Computed values

| crystal | space group | method | result |
|---|---|---|---|
| tetragonal AlPt12Hf3 | P4/mmm | r²SCAN | electronic DOS at the Fermi energy 0.29 per eV per atom |
| MnNiPtIn | F-43m | r²SCAN | magnetization 0.90 T; spin polarization at the Fermi level -45 % |